Computed values

Compound  Space group  System  Functional  Remark  Result
dried amorphous SiO2, with strained, exposed Si and 1.4 free OH per nm²  -  reaction [C6H5N]H* + HfCl4 → [C6H5N]HfCl3* + HCl at a full inhibitor layer of aniline (bound by aniline → C6H6N* + H*; 1.4 per nm²), less one molecule per cell,, 1.45 nm² cell  rev-vdW-DF2//r2SCAN+rVV10  not checked against measurements; one patch of a glass that a learned potential made; the slab has a lower form  reaction energy (from the separated reactants to the adsorbed products) 0.07 eV; reaction energy (from the separated reactants to the separated products) 0.47 eV
Al(CH$_2$CHCH$_2$)(CH$_3$)$_2$ adsorbed on the Al/Ir-terminated IrAl(110) surface  -  -  detailed balance with unit sticking on rev-vdW-DF2  this method missed its lab check on binding energies; some starts fell apart, so it may be short-lived  log10 of the desorption rate constant in s⁻¹ (200 °C) -9.4; log10 of the desorption rate constant in s⁻¹ (300 °C) -4.3; log10 of the desorption rate constant in s⁻¹ (400 °C) -0.7
amorphous 3:1:1 indium-gallium-zinc oxide  -  O atom (bonded to 2 In, 1 Ga and 1 Zn; 3.84 Å from the defect) at an O vacancy holding one H (charge +1; as H on metal; the missing O was bonded to 2 In and 1 Zn; nearest metals In at 1.9 Å, In at 2.2 Å, Zn at 3.0 Å, Ga at 3.2 Å and In at 3.7 Å)  LAK on r2SCAN geometries  such values missed their lab check; a learned potential made the glass; includes a lasting rearrangement of the glass  quadrupole coupling C_Q of ¹⁷O -3.61 MHz
O_i in a-In-Ga-Zn-O (In:Ga:Zn = 2:3:1)  -  local structure when q = 0: peroxide unit, O–Ga/O–In = 1.89/2.37 Å for one O and 1.94/2.20 Å for the other  HISS  a learned potential made the glass; not checked against measurements, and a related check on crystals missed; one site in one model  transition level below conduction band (0/-2) 1.19 eV; transition level above valence band (0/-2) 2.25 eV
*OH → *H + *O on Ru(10$\bar{1}$5), O precoverage 8.9 atoms/nm²  -  simulation cell of 1.35 nm² in the surface plane  rev-vdW-DF2  not checked against measurements; the layer rearranges into a higher form than its reference, and a lower one may exist; the search may have missed a lower arrangement of the layer  reaction energy (each species adsorbed separately) 0.70 eV
InGaZnO$_4$  P2/m  vacancy–Sn defect pair (VZn–SnGa), Ga and Zn ordered in rows, charge -1, atom: Sn with 5 O at 1.96 to 2.05 Å, part of the defect  PBEsol ΔSCF on r2SCAN geometries  such values missed their lab check, which had only other elements  core-level Sn 3d binding-energy shift (relative to Sn on Ga's site at charge +1) -0.87 eV
fluorinated anatase TiO2(101), with 5.2 terminal F and 5.2 bridging F per nm²  -  etch step *TiF2 + *O + HF(g) + H2O(g) → *TiF2-F + *O-H + H2O(g) (HF splitting its H-F bond over TiF2 and O, with H2O as the proton's relay), 1.16 nm² cell  HSE06-D3(BJ)//r2SCAN+rVV10  not checked against measurements; the product is barely a minimum  reaction energy (from the separated reactants to the adsorbed products, before desorption) 0.06 eV; desorption energy of the gaseous product 0.69 eV
reaction NbBr$_5$(g) + 13/12 Si$_3$H$_8$(g) → NbSi$_2$(s) + 5/4 SiBr$_4$(g) + 13/3 H$_2$(g)  -  -  r2SCAN+rVV10//rev-vdW-DF2  this method missed its lab check, putting depositions too far uphill  electronic reaction energy -2.26 eV; reaction free energy with each gas at 1 bar (200 °C) -3.93 eV; reaction free energy with each gas at 1 bar (300 °C) -4.24 eV; reaction free energy with each gas at 1 bar (400 °C) -4.55 eV
the reaction CHNC(CH3)NC* + O* → CNC(CH3)NC* + OH* on Ni(111)  -  -  rev-vdW-DF2  not checked against measurements  reaction energy (each species adsorbed separately) -0.50 eV
(0001) surface of β-Si$_3$N$_4$ bearing 6.0 NH$_2$ and 6.0 NH per square nanometer  -  band of the antisymmetric N-H stretch of weakly hydrogen-bonded NH2 bonded to Si (2 modes per cell) at the reacting site after the step N-MoF5* + N2H4 → N-MoF4(NHNH2)* + HF (earlier: MoF6 binds at N-H and loses F as HF; one surface proton had also moved), lateral cell size 1.5 nm²  r2SCAN+rVV10  not checked against measurements; the product may have lower forms  infrared intensity (per cell, field normal to the surface) 3.8 km/mol
polar orthorhombic (Pca21) ZrO2 with Ti on 6.25% of the cation sites  -  (111) film at -2% biaxial strain, one quasi-random Zr30Ti2O64 cell, lowest unconstrained path found for polarization reversal in 32 formula units  r2SCAN+rVV10  not checked against measurements  switching barrier 20.3 meV per formula unit
H–Si(110) (one Si–H bond per top-layer atom)  -  surface Si atom (bonded to H and 3 Si; 2.0 Å below the adsorbate-free surface's top heavy atom) beside reacted F2 (split into 2 × F (on Si)), θ = 0.80 nm⁻²  r2SCAN+rVV10  other products may be lower  bond length Si-H 1.49 Å; shortest bond length Si-Si 2.34 Å; longest bond length Si-Si 2.35 Å
aqueous [Ga(C$_3$H$_4$N$_2$)(OH)(H$_2$O)$_4$]²⁺ ion  -  octahedral, singlet, ligand bound by 1 ring N, protonated at ring N; ligand, in any protonation state: imidazole  ωB97M-V/SMD//B3LYP-D4 with 12 explicit outer waters  -  total intrinsic atomic orbital charge on the outer waters 0.58 e
W  Im$\bar{3}$m  -  RPBE + Boltzmann transport with electron-phonon scattering  the same calculation in r2SCAN missed its lab check on Hall coefficients for a constant mean free path  ordinary weak-field Hall coefficient at 295 K (negative if electron-like) 1.51 ×10⁻¹⁰ m³/C; phonon-limited Hall mobility at 295 K 27 cm²/(V s)
adsorbed N(CH$_3$)$_3$ on the Al/Ni-terminated (110) surface of NiAl  -  simulation cell of 0.94 nm² in the surface plane  rev-vdW-DF2  not checked against measurements  mean adsorption energy per adsorbate (negative if bound) (1.1 per nm²) -1.01 eV; mean adsorption energy per adsorbate (negative if bound) (2.1 per nm²) -0.89 eV
an N vacancy near the interface of Si2N2O on Si(001)  -  0.4 Å into the Si from interface 2, at a site bonded to 3 Si, Fermi level at the VBM of Si, against N2 molecules  r²SCAN  one site in one model; the carrier is trapped on other atoms nearby; not checked against measurements  formation energy (charge +2) 2.18 eV